{"formula": "bare In₀.₅Ga₀.₅As (110) substrate", "case": "Si atom (bonded to 2 N and 2 C) of intact adsorbed SiMe2(NMe2)2, adsorbed at an areal density of 0.69/nm²", "xc": "r2SCAN ΔSCF on r2SCAN+rVV10 geometries", "remark": "its lab check passed, but had no case like this; the alloy is an ordered stand-in", "core-level Si 2p3/2 binding energy (from the vacuum level of the adsorbate-free surface, calibrated to one measured line) [eV]": 106.21}
{"formula": "bare Rh(111) slab", "case": "Si atom (in SiH; bonded to H, and to 3 Rh of the surface) of reacted SiH2 (split into SiH (on Rh) and H (on Rh)), adsorbed at an areal density of 1.01/nm²", "xc": "r2SCAN ΔSCF on r2SCAN+rVV10 geometries", "remark": "its lab check passed, but had no case like this; other products may be lower", "core-level Si 2p3/2 binding energy (from the Fermi level, calibrated to one measured line) [eV]": 99.01}
{"formula": "clean Si(111) 2×2, adatom/rest-atom reconstructed", "case": "surface Si atom (bonded to H and 3 Si; 1.1 Å below the adsorbate-free surface's top heavy atom) beside reacted H2S (split into SH (on Si) and H (on Si)), adsorbed at an areal density of 0.65/nm²", "xc": "PBEsol ΔSCF on r2SCAN+rVV10 geometries", "remark": "its lab check passed, but had no case like this; the real surface's full reconstruction is left out; other products may be lower", "core-level Si 2p3/2 binding energy (from the vacuum level of the adsorbate-free surface, calibrated to one measured line) [eV]": 104.37, "core-level Si 2p3/2 binding-energy shift (relative to the substrate's own line) [eV]": 0.15}
{"formula": "pristine (101) facet of anatase TiO₂", "case": "Si atom (bonded to 3 H and N; one of 3 alike) of intact adsorbed trisilylamine, adsorbed at an areal density of 0.86/nm²", "xc": "HSE06 ΔSCF on r2SCAN+rVV10 geometries", "remark": "its lab check passed, but had no case like this; at best metastable, as a reacted form is lower", "core-level Si 2p3/2 binding energy (from the vacuum level of the adsorbate-free surface, calibrated to one measured line) [eV]": 106.92}
{"formula": "bare (0001)-oriented β-Si₃N₄ surface", "case": "surface Si atom (bonded to H and 3 N; 0.2 Å below the adsorbate-free surface's top heavy atom) beside reacted AsH3 (split into AsH (on N and Si), H (on Si) and H (on N)), adsorbed at an areal density of 0.67/nm²", "xc": "r2SCAN ΔSCF on r2SCAN+rVV10 geometries", "remark": "its lab check passed, but had no case like this; the surface is metastable, as it has a lower form; other products may be lower", "core-level Si 2p3/2 binding energy (from the vacuum level of the adsorbate-free surface, calibrated to one measured line) [eV]": 107.00, "core-level Si 2p3/2 binding-energy shift (relative to the substrate's own line) [eV]": 0.19, "initial-state part of the Si 2p3/2 shift (relative to the substrate's own line) [eV]": 0.04, "final-state (screening) part of the Si 2p3/2 shift (relative to the substrate's own line) [eV]": 0.15}
{"formula": "bare Al(111) slab", "case": "Si atom (in SiH2; bonded to 2 H, and to 2 Al of the surface) of the adsorbed product of the step SiH3* → SiH2* + H* (earlier: SiH4 dissociates at its bond to H), adsorbed at an areal density of 0.91/nm²", "xc": "RPBE ΔSCF on r2SCAN+rVV10 geometries", "remark": "its lab check passed, but had no case like this; the product may have lower forms", "core-level Si 2p3/2 binding energy (from the Fermi level, calibrated to one measured line) [eV]": 98.91}
{"formula": "non-passivated (112̄0) surface of 4H-SiC", "case": "surface Si atom (bonded to 3 C, and to N of the adsorbate; level with the adsorbate-free surface's top heavy atom) beside intact adsorbed pyridine, adsorbed at an areal density of 0.93/nm²", "xc": "r2SCAN ΔSCF on r2SCAN+rVV10 geometries", "core-level Si 2p3/2 binding energy (from the vacuum level of the adsorbate-free surface, calibrated to one measured line) [eV]": 105.21, "core-level Si 2p3/2 binding-energy shift (relative to the substrate's own line) [eV]": -0.32, "initial-state part of the Si 2p3/2 shift (relative to the substrate's own line) [eV]": -0.58, "final-state (screening) part of the Si 2p3/2 shift (relative to the substrate's own line) [eV]": 0.26}
{"formula": "hydroxylated (0001) slab of wurtzite ZnO (bridging OH: 5.6 nm⁻²)", "case": "Si atom (in C3H9Si; bonded to 3 C, and to O of the surface) of reacted SiHMe3 (split into C3H9Si (on O) and H (on Zn)), adsorbed at an areal density of 0.92/nm²", "xc": "r2SCAN ΔSCF on r2SCAN+rVV10 geometries", "remark": "its lab check passed, but had no case like this; the slab has an unscreened polarization field; the slab's own field lowers the top's lines by roughly 0.2 eV against the substrate's; other products may be lower", "core-level Si 2p3/2 binding energy (from the vacuum level of the adsorbate-free surface, calibrated to one measured line) [eV]": 103.45}
{"formula": "clean hexagonal La₂O₃(0001)", "case": "Si atom (in Cl4Si2; bonded to 2 Cl and Si, and to O of the surface; one of 2 alike) of reacted Si2Cl6 (split into Cl4Si2 (on La and O) and 2 × Cl (on La)), adsorbed at an areal density of 0.83/nm²", "xc": "HSE06 ΔSCF on r2SCAN+rVV10 geometries", "remark": "its lab check passed, but had no case like this; other products may be lower; a little less sure, as it converged slowly", "core-level Si 2p3/2 binding energy (from the vacuum level of the adsorbate-free surface, calibrated to one measured line) [eV]": 106.85}
{"formula": "α-cristobalite SiO2(101) with 2.4 OSiMe3 and 2.4 OH per nm²", "case": "surface Si atom (bonded to O and 2 C, and to Si of the adsorbate; 1.4 Å below the adsorbate-free surface's top heavy atom) beside reacted SiH2 (turned into CH5Si (with CH3 from the slab, on Si)), coverage 0.61 per nm²", "xc": "HSE06 ΔSCF on r2SCAN+rVV10 geometries", "remark": "its lab check passed, but had no case like this; one of several forms of this termination; other products may be lower", "core-level Si 2p3/2 binding energy (from the vacuum level of the adsorbate-free surface, calibrated to one measured line) [eV]": 105.51, "core-level Si 2p3/2 binding-energy shift (relative to the substrate's own line) [eV]": -2.36}
{"formula": "bare Ge(100), with buckled dimers (p(2×2))", "case": "Si atom (bonded to H and 3 N) of intact adsorbed SiH(NMe2)3, coverage 0.78 per nm²", "xc": "PBEsol ΔSCF on r2SCAN+rVV10 geometries", "remark": "its lab check passed, but had no case like this", "core-level Si 2p3/2 binding energy (from the vacuum level of the adsorbate-free surface, calibrated to one measured line) [eV]": 107.21}
{"formula": "(111) surface of iridium with 25% of its fcc hollows occupied by oxygen in a 2×2 superstructure", "case": "Si atom (bonded to 3 H, and to Ir of the surface) of intact adsorbed SiH3, adsorbed at an areal density of 0.98/nm²", "xc": "RPBE ΔSCF on r2SCAN+rVV10 geometries", "remark": "its lab check passed, but had no case like this; at best metastable, as a reacted form is lower", "core-level Si 2p3/2 binding energy (from the Fermi level, calibrated to one measured line) [eV]": 98.77}
{"formula": "AlN(0001) with 3/4 ML of F (1 ML = one per top-layer Al atom)", "case": "Si atom (bonded to 4 Cl, and to F of the surface) of intact adsorbed SiCl4, adsorbed at an areal density of 1.00/nm²", "xc": "r2SCAN ΔSCF on r2SCAN+rVV10 geometries", "remark": "its lab check passed, but had no case like this; the slab has an unscreened polarization field; the slab's own field lowers the top's lines by roughly 0.55 eV against the substrate's; at best metastable, as a reacted form is lower; a bond of the surface opens", "core-level Si 2p3/2 binding energy (from the vacuum level of the adsorbate-free surface, calibrated to one measured line) [eV]": 111.11}
{"formula": "Cl-terminated Si₀.₅Ge₀.₅(100)-(2×1) (one Cl per dimer atom)", "case": "surface Si atom (bonded to 2 Si and Ge, and to O of the adsorbate; 3.4 Å below the adsorbate-free surface's top heavy atom) beside reacted N2O (split into N2 (with no bond to the surface) and O (on Si)), adsorbed at an areal density of 0.82/nm²", "xc": "r2SCAN ΔSCF on r2SCAN+rVV10 geometries", "remark": "one random arrangement of the alloy; other products may be lower", "core-level Si 2p3/2 binding energy (from the vacuum level of the adsorbate-free surface, calibrated to one measured line) [eV]": 106.04, "core-level Si 2p3/2 binding-energy shift (relative to the substrate's own line) [eV]": 0.74, "initial-state part of the Si 2p3/2 shift (relative to the substrate's own line) [eV]": 0.37, "final-state (screening) part of the Si 2p3/2 shift (relative to the substrate's own line) [eV]": 0.37}
{"formula": "bare W(110) slab", "case": "Si atom (bonded to 4 W of the surface) of reacted SiI4 (split into Si (on W) and 4 × I (on W)), adsorbed at an areal density of 0.88/nm²", "xc": "RPBE ΔSCF on r2SCAN+rVV10 geometries", "remark": "its lab check passed, but had no case like this; other products may be lower", "core-level Si 2p3/2 binding energy (from the Fermi level, calibrated to one measured line) [eV]": 98.16}
{"formula": "bare Co(0001) slab", "case": "Si atom (in SiH2; bonded to 2 H, and to 3 Co of the surface) of the adsorbed product of the step SiH2Cl* → SiH2* + Cl* (earlier: SiH2Cl2 dissociates at its bond to Cl), adsorbed at an areal density of 1.19/nm²", "xc": "RPBE ΔSCF on r2SCAN+rVV10 geometries", "remark": "its lab check passed, but had no case like this; the product may have lower forms", "core-level Si 2p3/2 binding energy (from the Fermi level, calibrated to one measured line) [eV]": 99.26}